Simulation summary

r2SCAN run on B2NiTa in Pnma finished: average Bader volume of Ta = 11.5 Å³, average Bader volume of Ni = 10.1 Å³, average Bader volume of B = 8.1 Å³
r²SCAN shifted to the HSE06 gap run on NaVN2 in I-42d finished: calculated energy difference ΔE (absorption onset minus band gap) = 0.12 eV, optical absorption edge at 10 μm⁻¹ (direct transitions only) = 2.69 eV, direct absorption coefficient at 589 nm = 0.00 per μm, ideal PCE at 0.5 μm absorber thickness (direct transitions only) = 10.8 %